At the r2SCAN+rVV10 level, C12H12ClNO3 (No. 2) shows an electron effective mass in a direction tilted 7 degrees from the perpendicular to the ab plane of 1.6 mₑ, an effective electron mass along a direction 6° from [010] of 5.3 mₑ and a m_e* at 3° from the (100) plane normal of 22 mₑ.

According to r2SCAN+U, BaCrAsO6 (No. 149) has an in-plane (ab) electron effective mass of 16 mₑ and a c-axis electron effective mass of 15 mₑ.

According to r²SCAN, Na4Zr3S8 (No. 166) has an in-plane (ab) electron effective mass of 0.63 mₑ and a c-axis electron effective mass of 3.9 mₑ.

At the r²SCAN level, RbLaTiO4 (P4/nmm) shows an in-plane (ab) electron effective mass of 0.60 mₑ.

At the r²SCAN level, Rb2KPbF8 (P2/m) shows a c-axis electron effective mass of 5.3 mₑ.

According to r²SCAN, NaMg2(SeO3)2(OH) (No. 62) has an electron effective mass along the a axis of 1.3 mₑ, a b-axis electron effective mass of 2.2 mₑ and a c-axis electron effective mass of 4.0 mₑ.

According to r2SCAN+U, Bi2FeTiO6 (No. 1) has an effective electron mass at 19° to the [011] direction of 0.68 mₑ, an effective electron mass at 18° to the [01−1] direction of 0.91 mₑ and a m_e* at 26° from the (100) plane normal of 1.9 mₑ.

At the r2SCAN+rVV10 level, CsScInCl6 (No. 149) shows an in-plane (ab) electron effective mass of 8.0 mₑ.

At the r²SCAN level, NaIO3 (P63) shows an in-plane (ab) electron effective mass of 1.8 mₑ and a c-axis electron effective mass of 1.1 mₑ.

At the r2SCAN+rVV10 level, Tl2PaCl6 (P21/c) shows a b-axis electron effective mass of 21 mₑ and an electron effective mass along the a axis of 21 mₑ.

According to r2SCAN+U+rVV10, NH4Co(HCO2)Cl2 (C2/c) has a b-axis electron effective mass of 18 mₑ and an effective electron mass at 4° to the [10−1] direction of 28 mₑ.

According to r2SCAN+rVV10, C12H24N3O12Tb (No. 146) has an in-plane (ab) electron effective mass of 16 mₑ and a c-axis electron effective mass of 5.6 mₑ.

At the r2SCAN+U level, CeBiO2Cl2 (No. 99) shows an in-plane (ab) electron effective mass of 0.33 mₑ and a c-axis electron effective mass of 0.38 mₑ.

According to r²SCAN, CsTl2GaF6 (No. 166) has an in-plane (ab) electron effective mass of 0.61 mₑ and a c-axis electron effective mass of 0.66 mₑ.

According to r2SCAN+rVV10, Zn(NH3)2Se4 (No. 4) has a b-axis electron effective mass of 0.27 mₑ, an electron effective mass along the a axis of 0.83 mₑ and an effective electron mass along c* of 45 mₑ.

According to r²SCAN, LiSr2OsN4 (No. 11) has a b-axis electron effective mass of 2.1 mₑ, an electron m* at 3° relative to the c axis of 4.7 mₑ and a m_e* at 3° from the (100) plane normal of 19 mₑ.

At the r²SCAN level, Bi2ZnB2O7 (No. 32) shows a b-axis electron effective mass of 0.48 mₑ, an electron effective mass along the a axis of 0.48 mₑ and a c-axis electron effective mass of 0.53 mₑ.

According to r²SCAN, CaSn(AsO4)2 (No. 12) has a b-axis electron effective mass of 0.36 mₑ, a m_e* at 10° from the (100) plane normal of 0.50 mₑ and an electron m* at 10° relative to the c axis of 0.61 mₑ.

At the r2SCAN+rVV10 level, Cs5Br4Cl (No. 139) shows an in-plane (ab) electron effective mass of 0.39 mₑ and a c-axis electron effective mass of 0.40 mₑ.

According to r2SCAN+rVV10, TlCuAsCl6 (No. 5) has a m_e* at 12° from the (100) plane normal of 6.8 mₑ, a b-axis electron effective mass of 11 mₑ and an electron m* at 12° relative to the c axis of 23 mₑ.

According to r²SCAN, Bi14O16(SeO4)5 (No. 5) has a b-axis electron effective mass of 0.51 mₑ, an electron effective mass in a direction tilted 27 degrees from the perpendicular to the ab plane of 1.3 mₑ and an effective electron mass at 14° to the [10−1] direction of 2.2 mₑ.

According to r2SCAN+U, Ni3Mn2W(PO4)6 (No. 1) has an electron m* at 22° relative to the c axis of 1.2 mₑ, an effective electron mass at 16° to the [110] direction of 4.1 mₑ and an effective electron mass along a direction 30° from [010] of 6.9 mₑ.

According to r²SCAN, CsCu(SO4)2 (No. 2) has a conduction-band effective mass at 10° from the a axis of 12 mₑ.

According to r²SCAN, Sc2PaIO8 (Cmmm) has an electron effective mass along the a axis of 1.0 mₑ, a b-axis electron effective mass of 1.2 mₑ and a c-axis electron effective mass of 1.5 mₑ.